First-principles data

| Compound | Case | Theory | Energy of the transition state relative to the gas-phase reactant [eV] | Energy of the transition state less that on the clean surface, both relative to the gas [eV] |
|---|---|---|---|---|
| transfer of one chlorine atom from Si2Cl6* to the surface, leaving SiCl2SiCl3*, on CoSi(100) (Co/Si-terminated, 3.4 preadsorbed PF3/nm²) | 1.17 nm² cell | RPBE//rev-vdW-DF2 | 1.30 | 1.06 |